Computed values

formula & space group & system & theory & remark & defect formation energy [eV] \\
\hline
trigonal CaZnIn & #157 & neutral antisite In on the Zn sublattice, vs. pure elements, 27 atoms/cell & r2SCAN+rVV10 & - & -0.55 \\
Nb3Mo5CN7 & Pm & neutral Nb-on-Mo antisite (site 1 of 5), 32-atom cell, from the pure elements & r2SCAN+SOC & doubtful: it includes the strain energy of another functional's geometry & -1.47 \\
Ba2Pd4AuSn3 & P-4m2 & neutral Sn vacancy (4-fold site), 40-atom cell, from the pure elements & r2SCAN+SOC & doubtful & 1.45 \\
orthorhombic PbSe$_{3}$ & #62 & neutral Se vacancy (2-fold site), 32-site supercell, μ_Pb at the Pb-rich limit & HSE06 & doubtful: it includes the strain energy of another functional's geometry & 0.66 \\